First-principles data

[r2SCAN ΔSCF] α-aluminum(III) oxide, native Al interstitial (Al_i), charge -1, atom: Al with 3 O at 1.90 to 1.92 Å and 2 Al at 2.23 to 2.30 Å, part of the defect (remark: such values missed their lab check, which had only other elements): Al 2p BE shift vs. pristine crystal = -4.54 eV, Al 2p BE shift due to initial-state effects, relative to the perfect lattice = -3.61 eV, final-state relaxation contribution to the Al 2p BE shift from the perfect-lattice value = -0.93 eV
[r2SCAN+rVV10] hydrogenated amorphous silicon carbonitride (SiCN:H) with 21% H (modelled as Si46N32C26H28), reaction Si-C + H2O → Si-OH + H-C of one molecule with one Si-C bond, at one 1.92 Å bond picked as typical, with the attacked Si bonded to 1 H, 1 N and 2 C, and the leaving C to 4 Si at angles of 97°, 111° and 119° to the bond (remark: this method missed its lab check on reaction energies; the glass is a bond-switching model; this glass's gap and easiest reactions may be those of defects): ΔrG at 25 °C and gas partial pressures of 1 bar each = -0.12 eV, ΔrG at 400 °C and gas partial pressures of 1 bar each = 0.53 eV, ΔrG at 900 °C and gas partial pressures of 1 bar each = 1.36 eV
[r2SCAN] aluminium nitride (space group P63mc), wurtzite structure, in shear on (11-22) along [11-2-3], other stresses relaxed: volumetric strain at a shear strain of 15.8% = -2.3 %, volumetric strain at a shear strain of 17.5% = -3.4 %
[HSE06 on r2SCAN geometries] InGaZnO4 (amorphous, quench rate = 270 K/ps), H atom (of a hydroxyl; nearest O at 0.983 and 2.11 Å; its O has Ga at 2.00 Å (which has 4 O), Zn at 2.04 Å (4 O), Zn at 2.10 Å (4 O)) at interstitial H (charge +1; as a hydroxyl; nearest metals Ga at 2.4 Å, Zn at 2.4 Å, Zn at 2.6 Å, Zn at 2.9 Å and Zn at 3.2 Å) (remark: such values missed their lab check, which had only other elements; a learned potential made the glass): NQCC C_Q for ²H = 0.246 MHz, η (EFG) = 0.08
[r2SCAN+rVV10//rev-vdW-DF2] reaction W((CH3)3CN)2* → W(CH3C(CH2)(CH3)N)((CH3)3CN)* + H* on W(110) (remark: this method puts whole depositions too far uphill; a ligand is bound by another atom than usual): energy change of the surface reaction, each species adsorbed on its own = -1.08 eV
[HSE06] monoclinic (P21/c) HfO2 with Al on 3.12% of the cation sites, Gd on 3.12% of the cation sites and compensating vacancies on 1.56% of the O sites, stress-free, one quasi-random Hf30AlGdO63 cell (remark: not checked against measurements): ε∞ (mean) = 4.21
[r2SCAN on r2SCAN+rVV10 geometries] bare Ir(111) surface, reacted BH3 (split into BH (on Ir) and 2 × H (on Ir)), coverage 0.98 per nm² (remark: other products may be lower): surface work function in the presence of the adsorbate = 5.43 eV
[RPBE on rescaled r2SCAN geometries] TiSi2 (space group Fddd), interstitial H, under 1 bar of H2, if no compound forms (remark: not checked against measurements): base-10 logarithm of the solid solubility of hydrogen at 100 °C in atoms per matrix atom = -12.6, base-10 logarithm of the solid solubility of hydrogen at 400 °C in atoms per matrix atom = -8.4, base-10 logarithm of the solid solubility of hydrogen at 800 °C in atoms per matrix atom = -6.5
[LDA] Gd- and F-doped o-Hf0.5Zr0.5O2 (Pca2₁), Gd on 3.12% of cation sites and F on 1.56% of anion sites, stress-free, one quasi-random Zr16Hf15GdO63F cell, uniform polarization reversal through the tetragonal structure (remark: not checked against measurements): polarization switching barrier = 54.0 meV per formula unit, total energy change on polarization reversal with the dopant configuration frozen = 3.9 meV per formula unit, spontaneous polarization Ps (half the switched charge along c) = 54.6 μC/cm2
[r2SCAN+rVV10] Gd-doped polar orthorhombic ZrO2 (Pca2₁) with Gd on 6.25% of cation sites and charge-compensating vacancies on 1.56% of O sites, (111) film at -2% biaxial strain, one quasi-random Zr30Gd2O63 cell, single domain, axis 1 the long one and 3 along the polarization as counted from fluorite (remark: not checked against measurements; the polar phase is strongly distorted): elastic stiffness C11 = 364 GPa, elastic stiffness C22 = 433 GPa, elastic stiffness C33 = 420 GPa, elastic stiffness C23 = 148 GPa, elastic stiffness C13 = 123 GPa, elastic stiffness C12 = 145 GPa
[rev-vdW-DF2] bare Cu(111), ordered monolayer of the thiol C18H38S (R-SH → RS* + ½ H2, R = octadecyl), 4.55 molecules per nm², 1 per cell (remark: not checked against measurements): WF of the uncoated surface = 5.09 eV
[RPBE] carbon impurity at the CSL Σ7 (21-30)[0001] symmetric tilt boundary in close-packed hexagonal ruthenium, one solute atom per 0.61 nm² (remark: only its sign in r2SCAN was checked against measurements; the host has moments that may be an artifact): Δ(2γ_int) per solute atom in the Rice-Wang model, solute at its most stable site on either fracture surface (negative = embrittling) = -0.42 eV
[PBE0-D3(BJ)//ωB97X-D3(BJ)] gas-phase dissociative ionization e⁻ + HfEt(NMe2)2 → HfEt(NMe2)⁺ (rearranged) + NMe2 + 2 e⁻ (remark: not checked against measurements): thermochemical threshold at 0 K = 9.55 eV
[scalar-relativistic r2SCAN] an isolated pair of neutral Cr and Xe atoms, lowest electronic state found, positive if the Xe end is positive: dipole moment function μ(R) at R = 1.3 Å = -0.83 D, dipole moment function μ(R) at R = 1.4 Å = -1.11 D, dipole moment function μ(R) at R = 1.5 Å = -1.06 D, dipole moment function μ(R) at R = 1.6 Å = -0.83 D, dipole moment function μ(R) at R = 1.8 Å = 0.24 D, dipole moment function μ(R) at R = 2 Å = 3.61 D
[r2SCAN] In-Zn-O in the amorphous phase, cation composition In:Zn = 1:3 (remark: a learned potential made the glass): share of linked metal-oxygen polyhedra that share a corner = 83 %, share of linked metal-oxygen polyhedra that share an edge = 17 %, share of linked metal-oxygen polyhedra that share a face = 0 %
[scalar-relativistic r2SCAN] single gas-phase pair of neutral Sn and Lu atoms, lowest electronic state found, spin-unrestricted: expectation value of the total spin-squared operator S² at r = 0.4 Å = 3.76, expectation value of the total spin-squared operator S² at r = 0.45 Å = 3.76, expectation value of the total spin-squared operator S² at r = 0.5 Å = 3.76, expectation value of the total spin-squared operator S² at r = 0.6 Å = 3.78, expectation value of the total spin-squared operator S² at r = 0.7 Å = 3.76, expectation value of the total spin-squared operator S² at r = 0.8 Å = 3.77
[r2SCAN+rVV10] amorphous SiO2 with 4.1 Si-CH3 per nm², O atom (in CH2O2; bonded to C, and to Si of the surface) of reacted HCOOH (turned into C2H5O2 (with CH3 from the slab, on Si)), coverage 0.69 per nm² (remark: one small patch, and a learned potential made the glass; other products may be lower): bond distance R(O–C) = 1.42 Å, length of the O-Si bond to the substrate = 1.63 Å, height above the topmost non-hydrogen atom of the adsorbate-free surface = -0.5 Å
[CCSD(T) with measured sublimation enthalpies and rev-vdW-DF2's formation energy of the solid] the reaction 3 Al(CH3CH(CH2)CH3)3(g) + Ti(C6H6)2(g) → Al3Ti(s) + 2 C6H6(g) + 9 CH3C(CH2)CH3(g) + 9/2 H2(g): heat of reaction at 298 K (ΔH) = 4.28 eV
[r2SCAN+rVV10] a free-standing (010) film of 2 cation layers cut from polar orthorhombic (Pca21) Hf0.5Zr0.5O2, polar axis c, Hf and Zr in alternate planes, bare (remark: not checked against measurements): bulk energy of the parent phase with respect to monoclinic P21/c bulk = 38.7 meV per cation
[PBE0-D3(BJ)//ωB97X-D3(BJ)] electron-impact dissociative attachment of SnF(OH)2 gas forming Sn(OH)2 and F⁻ (remark: not checked against measurements): thermochemical threshold at 0 K = -0.34 eV
[RPBE//rev-vdW-DF2] Pd8Al21 (space group I41/a) (remark: counts from a falsely ferromagnetic state of an element): E_form = -0.54 eV/atom
[ωB97M-V/SMD//B3LYP-D4] the third transition state in the aqueous cleavage of the Si-H bond of Si(SiH3)(NH2)(OH)-H (a cluster model of silicon with nitrogen) by F⁻, 3 further explicit waters, etchant at 1 mol/L, associative path; at this point: Si-O forms: Si–H(leaving group) Wiberg bond index = 0.82, IAO net charge q(Si) of the central atom = 1.26 e, intrinsic atomic orbital (IAO) charge of the departing hydrogen = -0.24 e, Si-O Wiberg bond order (forming bond) = 0.16
[HSE06 on r2SCAN geometries] amorphous In-Ga-Zn-O (In:Ga:Zn = 3:1:2), O vacancy (charge +1; the missing O was bonded to 1 In, 1 Ga and 2 Zn; nearest metals Ga at 1.8 Å, In at 2.0 Å, Zn at 2.6 Å, Zn at 2.8 Å and Zn at 2.9 Å) (remark: not checked against measurements; a learned potential made the glass; the structure isn't a minimum in HSE06; this form is never the stable one in HSE06): square root of the second central moment of the full EPR spectrum due to In, Ga and H hyperfine interactions = 108.3 mT, RMS field spread σB of the whole In, Ga and H EPR hyperfine pattern about its center of gravity (largest single-nucleus contribution excluded) = 54.7 mT, spin PR (fraction of the ~170-atom supercell) = 0.045
[HSE06 on r2SCAN geometries] InGaZnO4 (R3m) containing 3.1×10²¹ cm⁻³ of Ge_Zn defects (25% of Zn sites), crystal with Ga and Zn in separate layers, periodic array of neutral dopants, at the undoped r2SCAN lattice, no spin-orbit coupling (remark: this method missed its lab check): Burstein–Moss shift ΔEBM (undoped host, rigid bands, same electron concentration) = 2.753 eV, optical mass for the same number of electrons added to the frozen bands of the undoped host = 0.764 m_e, unscreened ħω_p (undoped host, rigid bands, same electron concentration) = 3.33 eV
[CCSD(T)//PBE0-D3(BJ)] gas-phase reaction SiF3(NHEt) → SiF3(NH2) + C2H4 (remark: not checked against measurements): ΔH_298K for the reaction = 61.7 kJ/mol
[detailed balance with unit sticking on optB88-vdW//rev-vdW-DF2] N2 adsorbate on Al-terminated γ-TiAl (110) (remark: the same calculation in rev-vdW-DF2 missed its lab check on binding energies): log10 k_des (s⁻¹) at 200 °C = 3.4, log10 k_des (s⁻¹) at 300 °C = 5.7, log10 k_des (s⁻¹) at 400 °C = 7.3
[rev-vdW-DF2] the reaction C2H4* → 2 CH2* on Co/Si-terminated CoSi(100) (remark: not checked against measurements): energy change of the surface reaction, each species adsorbed on its own = 0.65 eV
[r2SCAN] In-Zn-O in the amorphous phase (In:Zn at. ratio 1:1), Zn atom (bonded to 3 O; to 4 O without the defect; 1.69 Å from the defect) at an O vacancy (charge 0; the missing O was bonded to 1 In and 3 Zn; nearest metals In at 1.7 Å, Zn at 1.7 Å, Zn at 1.7 Å, Zn at 2.6 Å and Zn at 3.3 Å) (remark: not checked against measurements; a learned potential made the glass; with the core hole its sign may differ): ΔEB(Zn 1s, initial state) with respect to the pristine-film Zn average = 0.53 eV, initial-state zinc 1s core-electron binding energy minus that of the same atom without the defect = 0.70 eV
[r2SCAN+rVV10] RuO4 on clean NiSi(010) (Pnma setting, b the shortest axis), coverage 0.89 per nm², intact (remark: partly dissociated, with a bond stretched by over 18%; the thin slab distorts; the surface is metastable, as it has a lower form; at best metastable, as a reacted form is lower in r2SCAN+rVV10): shortest bond from adsorbate Ru to surface Ni = 2.76 Å, shortest bond from adsorbate O to surface Ni = 1.84 Å, shortest bond from adsorbate O to surface Si = 1.60 Å, largest Ru-O bond length change upon adsorption = 0.394 Å
[r2SCAN ΔSCF on HSE06 geometries] atomistic model 2 of the all-amorphous SiO2-on-InGaZnO4 stack, added N atom (bonded to 1 H at 1.02 Å, 2 Zn at 1.91 to 1.93 Å and 1 In at 2.12 Å; 1.1 Å into the amorphous InGaZnO4 from the interface) at N on O's site with added H (charge 0; 0.6 Å into the amorphous InGaZnO4 from the interface) in a stack (remark: atoms' shifts narrowly missed their lab check; one small model of the interface): N 1s core level to amorphous InGaZnO4 VBM energy separation (calibrated to one measured peak) = 395.48 eV
[r2SCAN-D4/SMD//B3LYP-D4] the aqueous cleavage of the Si-N bond of Si(CH3)3-NHSiH3 (a cluster model of SiCN) by water (helped by H3PO4), 3 further explicit waters, etchant at 1 mol/L, direct path with no adduct (remark: this method missed its lab check; ωB97M-V's Si-N barriers are far below those from measured etch rates): Gibbs energy of activation at 25 °C taken as the largest increase from the reactants or any preceding minimum = 48.1 kJ/mol, common logarithm of the transition-state theory (TST) rate per bond per second in 1 molar etchant at 25 °C = 4.4
[DD-r2SCAN] hexagonal gallium mononitride, Co incorporated on the Ga sublattice (Co_Ga), net spin 4 μB at charge 0 and 3 μB at charge -1: mass-weighted lattice relaxation ΔQ between the 0 and -1 charge states = 0.89 amu^½ Å, largest shift in atomic position between the relaxed 0 and -1 charge states = 0.08 Å